First-principles data

gas-phase ligand exchange Sn(N(CH3)2)4 + AlCl3 → Sn(N(CH3)2)3Cl + Al(N(CH3)2)Cl2
functional: ωB97X-D3(BJ)
Δ_rS(298 K, 1 bar): 16.3 J/(mol K)
ΔZPE of reaction: 3.2 kJ/mol

exchange reaction RuOF4(g) + BCl3(g) → RuOClF3(g) + BCl2F(g)
functional: ωB97X-D3(BJ)
Δ_rS(298 K, 1 bar): 19.8 J/(mol K)
ΔZPE of reaction: 1.2 kJ/mol

RhF6 + PH3 → Rh(PH2)F5 + HF (gas-phase protonolysis)
functional: ωB97X-D3(BJ)
remark: a species has a lower, rearranged form; a species is a high-lying quartet, not what would really form
Δ_rS(298 K, 1 bar): 29.0 J/(mol K)
ΔZPE of reaction: -0.7 kJ/mol

B(CH3)(OH)2 + H2O → B(OH)3 + CH4 (gas-phase protonolysis)
functional: ωB97X-D3(BJ)
Δ_rS(298 K, 1 bar): -30.0 J/(mol K)
ΔZPE of reaction: 4.2 kJ/mol

gas-phase insertion reaction of GeH2 with WOCl4 giving WO(GeH2Cl)Cl3
functional: ωB97X-D3(BJ)
Δ_rS(298 K, 1 bar): -144.0 J/(mol K)
ΔZPE of reaction: 14.8 kJ/mol

gas-phase abstraction by an O atom from Ru(C4H6)(PhEt) giving Ru(cyclo[C(CH2CH2)CHCHCHCHCH])(CH2CHCHCH2) and OH, PhEt: ethylbenzene
functional: ωB97X-D3(BJ)
Δ_rS(298 K, 1 bar): 27.6 J/(mol K)
ΔZPE of reaction: -17.0 kJ/mol

gas-phase abstraction MoHCp(CO)3 + Cl → MoCp(CO)3 + HCl
functional: ωB97X-D3(BJ)
Δ_rS(298 K, 1 bar): 36.9 J/(mol K)
ΔZPE of reaction: -3.9 kJ/mol

gas-phase oxidative addition Ru(acac)2(CO) + N2H4 → Ru(acac)2(NH2)2(CO), acac: acetylacetonate
functional: ωB97X-D3(BJ)
remark: a species has a lower, rearranged form
Δ_rS(298 K, 1 bar): -160.6 J/(mol K)
ΔZPE of reaction: -2.4 kJ/mol

Ta(CH3)2(OH)Cl2 + H2O → Ta(CH3)(OH)2Cl2 + CH4 (gas-phase protonolysis)
functional: ωB97X-D3(BJ)
Δ_rS(298 K, 1 bar): -17.6 J/(mol K)
ΔZPE of reaction: 3.8 kJ/mol

gas-phase abstraction Co(Me-amd)2 + OH → Co(CH3NC(CH2)NCH3)(Me-amd) + H2O, Me-amd: N,N'-dimethylacetamidinate
functional: ωB97X-D3(BJ)
remark: a ground state's spin is unsure
Δ_rS(298 K, 1 bar): 8.6 J/(mol K)
ΔZPE of reaction: -2.7 kJ/mol